DFT results

At the r2SCAN level, Ru (ruthenium) (P6$_3$/mmc, #194) ([2$\bar{1}$$\bar{1}$0] tensile test at a constant confining pressure of 4 GPa, other stresses relaxed, stress and strain measured from the hydrostatically compressed state) shows a spacing of the Ru-Ru neighbours stretched most by the load at 0% strain in tension of 2.693 Å, a spacing of the Ru-Ru neighbours stretched most by the load at 1% strain in tension of 2.720 Å, a spacing of the Ru-Ru neighbours stretched most by the load at 2.5% strain in tension of 2.761 Å, a spacing of the Ru-Ru neighbours stretched most by the load at 5% strain in tension of 2.828 Å, a spacing of the Ru-Ru neighbours stretched most by the load at 7.5% strain in tension of 2.895 Å and a spacing of the Ru-Ru neighbours stretched most by the load at 10% strain in tension of 2.963 Å.